Calculated properties

## hydroxylated α-quartz SiO2(0001) (9.7 geminal silanols/nm²), ordered monolayer of the aminosilane C22H49NSi (O-H* + R-SiMe2(NMe2) → O-SiMe2R* + HNMe2, R = octadecyl), grafting density 1.95 molecules/nm², 2 per simulation cell
optB88-vdW on rev-vdW-DF2 geometries results
remark: this kind of calculation missed its lab check; such changes were mostly too negative
WF shift vs. uncoated substrate (flat-band vacuum-level step): -0.90 eV